Calculated properties

ScAu6Zn6 in Immm was studied in r2SCAN, where its colour CIELAB (L*) equals 85, its colour CIELAB (a*) equals 2, its colour CIELAB (b*) equals 5 and its colour CIELAB (C*) equals 5. Fe3Cr in No. 223 was studied in r2SCAN, where its colour CIELAB (L*) equals 82, its colour CIELAB (a*) equals 0.00, its colour CIELAB (b*) equals 5 and its colour CIELAB (C*) equals 5. CuZrGe2 in No. 129 was studied in r2SCAN, where its colour CIELAB (L*) equals 79, its colour CIELAB (a*) equals -3, its colour CIELAB (b*) equals 6 and its colour CIELAB (C*) equals 7. Within r2SCAN, AlScY in No. 189 is found to have a colour CIELAB (L*) of 77, a colour CIELAB (a*) of 3, a colour CIELAB (b*) of 10 and a colour CIELAB (C*) of 10. Within r2SCAN, LaPtIn in P-62m is found to have a colour CIELAB (L*) of 77, a colour CIELAB (a*) of 1, a colour CIELAB (b*) of 5 and a colour CIELAB (C*) of 5. Within r2SCAN, Ga2ZnSc in No. 123 is found to have a colour CIELAB (L*) of 85, a colour CIELAB (a*) of -2, a colour CIELAB (b*) of -2 and a colour CIELAB (C*) of 3. Zr3C in No. 71 was studied in r2SCAN, where its colour CIELAB (L*) equals 73, its colour CIELAB (a*) equals 1, its colour CIELAB (b*) equals -1 and its colour CIELAB (C*) equals 1. Ga2Zn2YLa in No. 156 was studied in r2SCAN, where its colour CIELAB (L*) equals 78, its colour CIELAB (a*) equals 1, its colour CIELAB (b*) equals 4 and its colour CIELAB (C*) equals 4. Within r2SCAN, ZnCu6Rh in No. 187 is found to have a colour CIELAB (L*) of 85, a colour CIELAB (a*) of 0.00, a colour CIELAB (b*) of 5 and a colour CIELAB (C*) of 5. Within r2SCAN, NbZr3C2N2 in No. 166 is found to have a colour CIELAB (L*) of 70, a colour CIELAB (a*) of 24, a colour CIELAB (b*) of 33 and a colour CIELAB (C*) of 41. Within r2SCAN, Ho5Mg24 in I-43m is found to have a colour CIELAB (L*) of 87, a colour CIELAB (a*) of 4, a colour CIELAB (b*) of 1 and a colour CIELAB (C*) of 4. Within r2SCAN, Ag2YLaAs4 in No. 99 is found to have a colour CIELAB (L*) of 71, a colour CIELAB (a*) of 1, a colour CIELAB (b*) of 2 and a colour CIELAB (C*) of 2. Within r2SCAN, InMnTiHf in No. 99 is found to have a colour CIELAB (L*) of 76, a colour CIELAB (a*) of 1, a colour CIELAB (b*) of 0.00 and a colour CIELAB (C*) of 1. Within r2SCAN, Ag3SrSi in No. 129 is found to have a colour CIELAB (L*) of 83, a colour CIELAB (a*) of -6, a colour CIELAB (b*) of 2 and a colour CIELAB (C*) of 6. Within r2SCAN, PdRhSb in No. 129 is found to have a colour CIELAB (L*) of 81, a colour CIELAB (a*) of 0.00, a colour CIELAB (b*) of 7 and a colour CIELAB (C*) of 7. Within r2SCAN+rVV10, Bi4Ca12N3S in No. 229 is found to have a colour CIELAB (L*) of 63, a colour CIELAB (a*) of -3, a colour CIELAB (b*) of -4 and a colour CIELAB (C*) of 5. CaLaCuAl in F-43m was studied in r2SCAN, where its colour CIELAB (L*) equals 80, its colour CIELAB (a*) equals -4, its colour CIELAB (b*) equals -3 and its colour CIELAB (C*) equals 5. Au3Zn4 in R-3m was studied in r2SCAN, where its colour CIELAB (L*) equals 90, its colour CIELAB (a*) equals -1, its colour CIELAB (b*) equals 17 and its colour CIELAB (C*) equals 17. Ru2YCaSi4 in No. 6 was studied in r2SCAN, where its colour CIELAB (L*) equals 70, its colour CIELAB (a*) equals 0.00, its colour CIELAB (b*) equals 0.00 and its colour CIELAB (C*) equals 0.00. Within r2SCAN, GaMoZr2 in No. 123 is found to have a colour CIELAB (L*) of 78, a colour CIELAB (a*) of 1, a colour CIELAB (b*) of -5 and a colour CIELAB (C*) of 5. Zn4RhZr5 in No. 123 was studied in r2SCAN, where its colour CIELAB (L*) equals 80, its colour CIELAB (a*) equals -2, its colour CIELAB (b*) equals 5 and its colour CIELAB (C*) equals 6. Within r2SCAN, Mg4AgIn7 in C2/m is found to have a colour CIELAB (L*) of 95, a colour CIELAB (a*) of -1, a colour CIELAB (b*) of -1 and a colour CIELAB (C*) of 1. Zn6Cu6Mg in No. 71 was studied in r2SCAN, where its colour CIELAB (L*) equals 91, its colour CIELAB (a*) equals -2, its colour CIELAB (b*) equals 4 and its colour CIELAB (C*) equals 4. Within r2SCAN, Ni2Y2La in No. 15 is found to have a colour CIELAB (L*) of 79, a colour CIELAB (a*) of -1, a colour CIELAB (b*) of 0.00 and a colour CIELAB (C*) of 1. Within r2SCAN+rVV10, Bi2Sn5S8 in P-3m1 is found to have a colour CIELAB (L*) of 77, a colour CIELAB (a*) of 1, a colour CIELAB (b*) of -5 and a colour CIELAB (C*) of 5. Sn2GaAu in No. 160 was studied in r2SCAN, where its colour CIELAB (L*) equals 88, its colour CIELAB (a*) equals 3, its colour CIELAB (b*) equals 0.00 and its colour CIELAB (C*) equals 3. Bi4ZrScCa2 in No. 10 was studied in r2SCAN+rVV10, where its colour CIELAB (L*) equals 65, its colour CIELAB (a*) equals 4, its colour CIELAB (b*) equals 0.00 and its colour CIELAB (C*) equals 4. Within r2SCAN, Al2Cu9Ge in No. 123 is found to have a colour CIELAB (L*) of 83, a colour CIELAB (a*) of 8, a colour CIELAB (b*) of 12 and a colour CIELAB (C*) of 14. MgSc2Y in No. 123 was studied in r2SCAN, where its colour CIELAB (L*) equals 80, its colour CIELAB (a*) equals -1, its colour CIELAB (b*) equals 3 and its colour CIELAB (C*) equals 3. HfZr6Ti in Amm2 was studied in r2SCAN, where its colour CIELAB (L*) equals 83, its colour CIELAB (a*) equals -1, its colour CIELAB (b*) equals 2 and its colour CIELAB (C*) equals 2. Within r2SCAN, Pd5AuIn3 in P63/mcm is found to have a colour CIELAB (L*) of 79, a colour CIELAB (a*) of 3, a colour CIELAB (b*) of 7 and a colour CIELAB (C*) of 8. Within r2SCAN, GeVS2 in No. 194 is found to have a colour CIELAB (L*) of 78, a colour CIELAB (a*) of -6, a colour CIELAB (b*) of -2 and a colour CIELAB (C*) of 6.